## gas-phase dissociative electron attachment e⁻ + BCl2(OEt) → BCl2 + OEt⁻
B2GP-PLYP-D3(BJ)//ωB97X-D3(BJ) results
remark: not checked against measurements
reaction threshold energy from thermochemistry at 0 K: 4.20 eV

## the gas-phase dissociative ionization e⁻ + GeMe3F → GeMe2F⁺ + CH3 + 2 e⁻
r²SCAN-D4//ωB97X-D3(BJ) results
remark: not checked against measurements
reaction threshold energy from thermochemistry at 0 K: 10.30 eV

## gas-phase dissociative ionization e⁻ + Cu(NH2)(acac) → Cu(NH2)⁺ + acac + 2 e⁻, acac: acetylacetonato
r²SCAN-D4//ωB97X-D3(BJ) results
remark: not checked against measurements
reaction threshold energy from thermochemistry at 0 K: 11.55 eV

## gas-phase EI fragmentation TaFCl₃ + e⁻ → [TaFCl₂]⁺ + Cl + 2e⁻
B2GP-PLYP-D3(BJ)//ωB97X-D3(BJ) results
remark: not checked against measurements
reaction threshold energy from thermochemistry at 0 K: 12.00 eV

## dissociative attachment process e + Si(O)H(OH) → O⁻ + SiH(OH) in the gas phase
CCSD(T)//ωB97X-D3(BJ) results
remark: not checked against measurements
reaction threshold energy from thermochemistry at 0 K: 4.88 eV

## gas-phase ion-pair formation e⁻ + GaMe2(NC4H8) → GaMe2⁻ + NC4H8⁺ (rearranged) + e⁻, ligand: pyrrolidino
ωB97M-V//ωB97X-D3(BJ) results
remark: not checked against measurements
reaction threshold energy from thermochemistry at 0 K: 7.56 eV

## gas-phase EI fragmentation Si(SiH₃)Cl + e⁻ → [Si(SiH₃)]⁺ + Cl + 2e⁻
CCSD(T)//ωB97X-D3(BJ) results
remark: not checked against measurements
reaction threshold energy from thermochemistry at 0 K: 11.92 eV

## gas-phase ion-pair dissociation e⁻ + FeCl₂ → FeCl⁺ + Cl⁻ + e⁻
ωB97M-V//ωB97X-D3(BJ) results
remark: not checked against measurements
reaction threshold energy from thermochemistry at 0 K: 9.04 eV

## the gas-phase dissociative ionization e⁻ + ZnMe(NHMe) → Zn(NHMe)⁺ + CH3 + 2 e⁻
ωB97M-V//ωB97X-D3(BJ) results
remark: not checked against measurements; a ground state's spin is unsure
reaction threshold energy from thermochemistry at 0 K: 11.01 eV

## reaction TiCl₃(O₂CH)(g) + e⁻ → TiCl₂(O₂CH)⁻(g) + Cl(g)
B2GP-PLYP-D3(BJ)//ωB97X-D3(BJ) results
remark: not checked against measurements
reaction threshold energy from thermochemistry at 0 K: 1.84 eV

## gas-phase ion-pair formation e⁻ + CuCp(CO) → CuCp⁻ + CO⁺ + e⁻
ωB97M-V//ωB97X-D3(BJ) results
remark: not checked against measurements; a structure keeps a stray imaginary mode
reaction threshold energy from thermochemistry at 0 K: 15.26 eV

## gas-phase ion-pair formation e⁻ + InH(NEt2) → In(NEt2)⁺ + H⁻ + e⁻
B2GP-PLYP-D3(BJ)//ωB97X-D3(BJ) results
remark: not checked against measurements
reaction threshold energy from thermochemistry at 0 K: 7.13 eV